r²SCAN run on Ta4CaS8 (space group P63/mmc) finished: plasma frequency = 1.34 eV, rms Fermi velocity = 2.41 ×10⁵ m/s, resistivity times mean free path = 72.0 ×10⁻¹⁶ Ω m², lowest plasma frequency = 0.36 eV, highest plasma frequency = 1.62 eV, resistivity times mean free path along best axis = 50.3 ×10⁻¹⁶ Ω m²
r²SCAN run on Pt9CrNb2 (space group P4/mmm) finished: plasma frequency = 2.58 eV, rms Fermi velocity = 3.79 ×10⁵ m/s, resistivity times mean free path = 33.0 ×10⁻¹⁶ Ω m², lowest plasma frequency = 2.04 eV, highest plasma frequency = 2.81 eV, resistivity times mean free path along best axis = 28.7 ×10⁻¹⁶ Ω m²
r²SCAN run on Ni2CoSc3 (space group P4/mmm) finished: plasma frequency = 5.27 eV, rms Fermi velocity = 5.76 ×10⁵ m/s, resistivity times mean free path = 10.7 ×10⁻¹⁶ Ω m², lowest plasma frequency = 4.85 eV, highest plasma frequency = 5.47 eV, resistivity times mean free path along best axis = 9.57 ×10⁻¹⁶ Ω m²
r²SCAN run on GaCoY2 (space group Amm2) finished: plasma frequency = 2.76 eV, rms Fermi velocity = 2.57 ×10⁵ m/s, resistivity times mean free path = 18.4 ×10⁻¹⁶ Ω m², lowest plasma frequency = 2.09 eV, highest plasma frequency = 3.41 eV, resistivity times mean free path along best axis = 13.2 ×10⁻¹⁶ Ω m²
r²SCAN run on Al6Ru5Ge (space group Immm) finished: plasma frequency = 3.84 eV, rms Fermi velocity = 6.48 ×10⁵ m/s, resistivity times mean free path = 22.6 ×10⁻¹⁶ Ω m², lowest plasma frequency = 3.51 eV, highest plasma frequency = 4.05 eV, resistivity times mean free path along best axis = 20.2 ×10⁻¹⁶ Ω m²
r²SCAN run on Al7Cu2Sr3 (space group R-3m) finished: plasma frequency = 4.49 eV, rms Fermi velocity = 6.54 ×10⁵ m/s, resistivity times mean free path = 16.7 ×10⁻¹⁶ Ω m², lowest plasma frequency = 3.89 eV, highest plasma frequency = 4.76 eV, resistivity times mean free path along best axis = 15.4 ×10⁻¹⁶ Ω m²
r²SCAN run on LaNiRhIn (space group Pmma) finished: plasma frequency = 4.35 eV, rms Fermi velocity = 4.65 ×10⁵ m/s, resistivity times mean free path = 12.8 ×10⁻¹⁶ Ω m², lowest plasma frequency = 4.06 eV, highest plasma frequency = 4.52 eV, resistivity times mean free path along best axis = 12.0 ×10⁻¹⁶ Ω m²
r²SCAN run on IrLaP (space group I41md) finished: plasma frequency = 3.15 eV, rms Fermi velocity = 3.88 ×10⁵ m/s, resistivity times mean free path = 20.0 ×10⁻¹⁶ Ω m², lowest plasma frequency = 2.81 eV, highest plasma frequency = 3.31 eV, resistivity times mean free path along best axis = 17.9 ×10⁻¹⁶ Ω m²